DFT results

## a-InGaZnO4 model prepared by cooling at 3 K/ps, Ga atom (bonded to 5 O; 2.01 Å from the defect) at an O vacancy (charge +2; the missing O was bonded to 2 In and 2 Ga; nearest metals Ga at 2.0 Å, Ga at 2.3 Å, In at 2.5 Å, In at 2.5 Å and Ga at 3.0 Å)
r2SCAN results
remark: not checked against measurements; a learned potential made the glass; without the cell's charged background, about 0.2 eV higher per unit of positive charge; with the core hole its sign may differ
initial-state chemical shift of the Ga 1s binding energy from its mean in the defect-free film: 0.23 eV
Ga 1s binding energy shift without final-state effects, relative to the same atom in the absence of the defect: 0.22 eV